DFT results

(100) face of Si0.5Ge0.5 with a dimer reconstruction of 2×1 periodicity and one chemisorbed chlorine per dimer atom, recoil ejection of SiCl from the surface, one trajectory at a recoil energy of 8.721 eV, collective outward-normal kick to SiCl, 2 Si-Si and 1 Si-Ge surface bonds, Si 2.10 Å below the highest atom, 1.22 nm² cell, 0 K | r2SCAN molecular dynamics | force pulling the SiCl back (at 10.03 fs): 3.30 eV/Å | force pulling the SiCl back (at 21 fs): 4.47 eV/Å | force pulling the SiCl back (at 35.45 fs): 3.26 eV/Å | force pulling the SiCl back (at 53.68 fs): 1.41 eV/Å | force pulling the SiCl back (at 72.28 fs): 1.11 eV/Å | force pulling the SiCl back (at 94.2 fs): 0.72 eV/Å